Simulation summary

NbSnTi2 in Fm-3m | DFT (r2SCAN) (remark: the magnetic order is undecided) | net magnetic moment 0.00 μB/atom
BaO6SnSrTi in Pmm2 | r²SCAN+rVV10 | net magnetic moment 0.00 μB/atom
sodium cyanate in R3m | optB86b-vdW | net magnetic moment 0.00 μB/atom
BrGeI in Pmmn | optB86b-vdW | net magnetic moment 0.00 μB/atom
Y2CuO2 in I4/mmm | DFT (r2SCAN) | net magnetic moment 0.00 μB/atom
CuS5SnTa in P21/m | r²SCAN+rVV10 | net magnetic moment 0.00 μB/atom
B2 RuTa in Pm-3m | DFT (r2SCAN) | net magnetic moment 0.27 μB/atom
GeLi in R-3m | DFT (r2SCAN) | net magnetic moment 0.00 μB/atom
In2LiMoTi2 in P4/mmm | DFT (r2SCAN) (remark: the magnetic order is undecided) | net magnetic moment 0.05 μB/atom
barium carbonate in R3m | DFT (r2SCAN) | net magnetic moment 0.00 μB/atom
KNaSn4 in F-43m | DFT (r2SCAN) | net magnetic moment 0.00 μB/atom
rammelsbergite (NiAs2) in Pnnm | DFT (r2SCAN) | net magnetic moment 0.00 μB/atom
Bi3CdMg2Na3 in Cc | r²SCAN+rVV10 | net magnetic moment 0.00 μB/atom
Ba2La2Sb3 in I213 | DFT (r2SCAN) | net magnetic moment 0.14 μB/atom
Al5Cu3 in F-43m | DFT (r2SCAN) | net magnetic moment 0.00 μB/atom
HgO3Sb in P-31m | hybrid DFT (HSE06) | net magnetic moment 0.00 μB/atom
LiMnP in P4/nmm | DFT (r2SCAN) | net magnetic moment 0.00 μB/atom
BaFPdSb in P4/nmm | r²SCAN+rVV10 | net magnetic moment 0.00 μB/atom
selenium monochloride in Pcca | r²SCAN+D4 | net magnetic moment 0.00 μB/atom
Y2H2Se in P-3m1 | DFT (r2SCAN) | net magnetic moment 0.00 μB/atom
PbZr3 in Pm-3m | DFT (r2SCAN) | net magnetic moment 0.00 μB/atom
AlI5Pb in I-4 | r²SCAN+rVV10 | net magnetic moment 0.00 μB/atom
FI2Sb in Imm2 | rev-vdW-DF2 | net magnetic moment 0.00 μB/atom
CaFHO in P213 | PBE0 | net magnetic moment 0.00 μB/atom